With DD-r²SCAN, we obtain for Ca on Al's site next to Zn on Al's site in α-Al2O3 (R-3c) (in its lowest form at each charge) (remark: the pair may not be bound; not checked against measurements) a defect relaxation volume in charge state -2 at E_F = E_VBM of 19.5 Å^3, a relaxation volume for q = -2, E_F at the CBM of 3.4 Å^3, a dE_f/dε_∥ ((001) biaxial strain, tension positive, charge state -2, E_F = E_VBM) of -755 meV/%, a dE_f/dε for uniaxial stress ∥ [100] (ε > 0 in tension, q = -2, E_F = E_VBM, min. over orientations) of -284 meV/% and a strain coefficient of the formation energy (tension positive) for uniaxial loading along [100] with free lateral relaxation, most positive over orientations, charge -2, Fermi level at E_V of -247 meV/%.

With HISS + transition-state theory with r²SCAN prefactors, we obtain for amorphous Ga2O3 containing an H_i defect (180-atom model no. 3) (remark: a learned potential made the glass; the activation energy is too high, to judge by measurements) a log10 D_eff [cm²/s] (T = 100 °C, E_F = CBM, trapping at q = -1) of -20.1, a log10 D_eff [cm²/s] (T = 200 °C, E_F = CBM, trapping at q = -1) of -16.2, a log10 D_eff [cm²/s] (T = 300 °C, E_F = CBM, trapping at q = -1) of -13.7 and a log10 D_eff [cm²/s] (T = 400 °C, E_F = CBM, trapping at q = -1) of -11.9.

With DFT-r2SCAN, we obtain for an O atom (bonded to 2 In and 2 Zn; 2.71 Å from the defect) at interstitial H (charge -1; as H on metal; nearest metals Zn at 1.6 Å, Zn at 1.6 Å, In at 2.9 Å, In at 2.9 Å and In at 3.2 Å) in amorphous In-Zn oxide (In:Zn = 1:1) (remark: such values missed their lab check; a learned potential made the glass; usually not the lowest form at this charge; includes a lasting rearrangement of the glass) a C_Q (e²qQ/h) of ¹⁷O of 1.19 MHz and an EFG asymmetry parameter η of 0.48.

With HISS, we obtain for O interstitial in an amorphous Ga-Zn mixed oxide (Ga:Zn = 1:1 by moles of metal) (site that relaxes to a peroxide ion in charge state 0, with one O bonded to two Ga at 1.92 and 1.93 Å and the second O to two Zn at 2.04 and 2.13 Å) (remark: a learned potential made the glass; not checked against measurements, and a related check on crystals missed; a single hole may be bound too weakly; one site in one model; may include the glass's own relaxation; includes a lasting rearrangement of the glass; a lower form of another sort isn't counted) an effective two-electron correlation energy (U_eff) of -1.37 eV.

Calculations on tungsten-site rhodium (Rh_W) in WO3 (#14) with DFT-r2SCAN (remark: the spin is unsure) yield a local magnetic moment on the Rh atom in charge state 0, within its PAW sphere of 1.20 μB, a local magnetic moment on the Rh atom in charge state -1, within its PAW sphere of 0.90 μB and a local magnetic moment on the Rh atom in charge state -2, within its PAW sphere of 0.47 μB.

Calculations on the etch step H(g) → H (on the site's neighbour Si), with none of the surface's bonds parted (the first reaction of H• near the Ge-Si back bond of (*Si)GeH2(OH)) on H-terminated Si(111) (one H per surface Si atom) (1.15 nm² surface cell) with HSE06-D3(BJ)//r²SCAN+rVV10 with a ωB97M-V cluster correction (remark: not checked against measurements) yield a reactant adsorption energy (negative if bound) of -0.02 eV and a relative energy of the product (separated reactants = 0) of -0.43 eV.

Calculations on the oxidation of the Ge-Ge bond in the Ge(OH)3-GeH3 cluster (a model for germanium) by H2O2 in the presence of F⁻ in aqueous medium (+3 explicit H2O, [preassociated etchant] = 1 M, stepwise oxidation) with LC-ωPBE-D3(BJ)/SMD//B3LYP-D4 (remark: this method missed its lab check; ωB97M-V's barriers for Ge and SiGe are far above those from measured etch rates) yield a free energy of activation ΔG_act (25 °C, max. rise from reactants or any prior minimum) of 143.4 kJ mol⁻¹ and a log₁₀(k_TST/s⁻¹) per bond (25 °C, [preassociated etchant] = 1 M) of -12.3.

Calculations on the reaction CoCp(CO)* → Co(Cp)* + CO* on Co(0001) with r²SCAN+rVV10//rev-vdW-DF2 (remark: the same calculation in rev-vdW-DF2 missed its lab check) yield an activation energy (E_a) relative to the adsorbed reactant state of 0.41 eV.

With HSE06 on r²SCAN geometries, we obtain for a Ga atom (bonded to 4 O; 3.46 Å from the defect) at interstitial H (charge -1; as a hydroxyl; nearest metals Zn at 2.3 Å, Zn at 2.3 Å, Zn at 2.5 Å, Zn at 2.6 Å and Zn at 2.8 Å) in non-crystalline In–Ga–Zn oxide with [In]:[Ga]:[Zn] = 2:1:3 (remark: such values missed their lab check; a learned potential made the glass; metals trap two of the electrons, and in HSE06 such forms are almost never as stable as charge +1; includes a lasting rearrangement of the glass) a ⁷¹Ga NMR quadrupolar coupling parameter C_Q of 7.7 MHz.

With ωB97M-V//ωB97X-D3(BJ), we obtain for the gas-phase ion-pair formation e⁻ + SnCl(NMe2)2 → SnCl(NMe2)⁻ + NMe2⁺ (rearranged) + e⁻ (remark: not checked against measurements) an E_th (thermochemical, 0 K) of 5.53 eV.

Calculations on adsorbed SiFCH3 on the Mo–Si-terminated t-MoSi2(110) surface (t = tetragonal) with rev-vdW-DF2 yield an adsorbate net charge from Bader charge analysis of -0.04 e, an adsorption-induced work function change at a coverage of one adsorbate per 1.25 nm² of -0.03 eV and a wavenumber of the stiffest harmonic adsorbate mode of 3021 1/cm.

Calculations on dissolved Na in VN (#187) (chemical-potential range limited by precipitation of the pure elements or by vacancies forming spontaneously, without other compounds as competing phases) with PBEsol on r²SCAN geometries (remark: not checked against measurements; a structure wasn't relaxed in its final electronic state; this route is in doubt) yield an equilibrium E_a for interstitial diffusion from the ground-state site, V-rich of 6.66 eV and an equilibrium E_a for interstitial diffusion from the ground-state site, N-rich of 9.42 eV.

With DFT-r2SCAN, we obtain for an In atom (bonded to 5 O; to 6 O without the defect; 3.04 Å from the defect) at interstitial H (charge -1; as a hydroxyl; nearest metals Ga at 2.7 Å, Zn at 2.7 Å, In at 2.8 Å, In at 3.0 Å and In at 3.2 Å) in amorphous In-Ga-Zn oxide (In:Ga:Zn = 10:1:1) (remark: not checked against measurements; a learned potential made the glass; it may ionize in a larger cell; metals trap two of the electrons, and in HSE06 such forms are almost never as stable as charge +1; includes a lasting rearrangement of the glass; without the cell's charged background, about 0.2 eV higher per unit of positive charge; with the core hole its sign may differ) an In 1s BE shift (initial state only) vs. mean In BE of the defect-free film of -0.45 eV and an initial-state In 1s core-level binding energy shift relative to the same atom in the defect-free structure of -0.03 eV.

Calculations on carbon-site chlorine adjacent to silicon-site vanadium in 4H-SiC (4H polytype, charge +1, spin 3/2, on the quasi-cubic site of C and the quasi-cubic site of Si, about Cs symmetry, nucleus: Si with 3 C at 1.83 to 1.84 Å, 1 Cl at 2.55 Å and 2 Si at 2.61 to 2.63 Å, 4.05 Å from the atom with the most spin) with r²SCAN on HSE06 geometries yield an atomic spin population (Voronoi partitioning) of 0.357 electrons.

With r²SCAN-D4/SMD//B3LYP-D4, we obtain for the aqueous oxidation of the Si-Si bond of SiH(OH)2-SiH3 (a cluster model of silicon) by H2SO5 (3 further explicit waters, etchant at 1 mol/L, its parts already together, one-step oxidation) (remark: this method missed its lab check; the change with temperature is unreliable) a log₁₀(k_TST/s⁻¹) per bond (80 °C, [preassociated etchant] = 1 M) of 2.3 and a log₁₀(k_TST/s⁻¹) per bond (130 °C, [preassociated etchant] = 1 M) of 2.4.

With r²SCAN molecular dynamics, we obtain for one impact of a neutral 50 eV Ar atom on rearranged form of amorphous Si3N4 with F and NH (incident at 30° from the normal, on a line that passes 0.63 Å from N 1.0 Å below the top and 1.27 Å from H 0.8 Å below the top, slab at 0 K, depths below the host's highest atom, negative above it) (remark: one trajectory, not a mean; a learned potential made the glass) a potential energy change at 186.8 fs of 24.06 eV and a potential energy change at 307.2 fs of 17.72 eV.

With a mean-field microkinetic model on r²SCAN+rVV10//rev-vdW-DF2 (worse than guessing on published processes), we obtain for thermal-mode ALD of Ti5Si3, step 1 TiF4, step 2 SiH2Cl2, on the Ti5Si3(0001) growth surface with both Si and Ti in the terminating layer (doses: 10 Pa for 2 s then 100 Pa for 10 s, with 5 s purges) (remark: this model missed its lab check; some by-products' volatility is assumed; etching; that may be false, as this functional puts deposition too far uphill; the outcome rests on a by-product's vapour pressure, which is very unsure) a net Si deposition per ALD cycle at 400 °C of -1.5 atoms/nm² and a net Ti deposition per ALD cycle at 400 °C of -2.5 atoms/nm².

Calculations on outward F diffusion at Mo(111) (1.9 fluorine atoms per square nanometer, reaching the best surface site from the best buried site no deeper than 2.15 Å) with BEEF-vdW + harmonic transition-state theory on rescaled rev-vdW-DF2 geometries and vibrations (remark: not checked against measurements) yield a log10 of the rate coefficient in 1/s at 200 °C of 5.3, a log10 of the rate coefficient in 1/s at 300 °C of 6.6 and a log10 of the rate coefficient in 1/s at 400 °C of 7.5.

Calculations on a free-standing 5.12 nm thick (111) film of Ir (Fm-3m) (23 atomic layers) with RPBE on rescaled r²SCAN geometries (remark: this method missed its lab check on elements' work functions) yield a WF of 5.34 eV.

With r²SCAN molecular dynamics, we obtain for a recoiling Sb atom in GaSb (F-43m) (bonded to 4 Ga, 144-atom cell at 0 K, kicked about 3° off [100], 52° from pointing at a bonded neighbour, on a line that passes 2.0 Å from the Ga atom 4.7 Å ahead) (remark: not checked against measurements; the atoms were still rearranging at a trajectory's end) a threshold displacement energy for any permanent damage of 12.5 eV and a displacement threshold T_d for generating any Frenkel pair of 13.7 eV.

Calculations on a free-standing 0.68 nm thick (11-20) film of Ru (P63/mmc) (5 atomic layers, with 5 H atoms/nm² adsorbed in an ordered layer on the top face) with DFT-r2SCAN (remark: not checked against measurements; magnetic here, unlike the bulk, perhaps spuriously) yield an E_ads per H atom (vs. ½ H2, negative = exothermic, ZPE excluded) of -0.55 eV.

Calculations on an intermediate of the gas-phase reaction HfCl4 + Si(OH)3(Si(OH)3) → Hf(Si(OH)3)Cl3 + SiCl(OH)3 (singlet, whose only reacting bonds are the old Si-Si and the new Si-Cl, off the path; second reactant: a molecular model of an oxygen vacancy, which is an Si-Si bond; surface modeled: silica) with ωB97X-D3(BJ) yield a distance between the Si and Cl atoms that become bonded in the reaction of 2.19 angstrom and a Mayer bond index of the Si-Cl bond that the reaction creates of 0.92.

With r²SCAN on r²SCAN+rVV10 geometries, we obtain for a Zr atom (bonded to 4 N, and to As of the surface) of intact adsorbed Zr(NMe2)4 on clean (110) surface of GaAs (adsorbed at an areal density of 0.74/nm²) a Bader charge on Zr in the ground state of 2.29 e.

Calculations on the clean RuAl(110) surface after uptake of 8.0 N atoms/nm² (1.00 nm² surface cell) with r²SCAN+rVV10 (remark: a rebuilt layer, which a real surface needn't reach; from a provisional projection; r2SCAN+rVV10's magnetism here may be an artefact) yield a mean N-Al ICOHP for added N bonded to 3 Al of -6.44 eV and a ⟨ICOBI⟩(N–Al), added N, CN_Al = 3 of 0.76.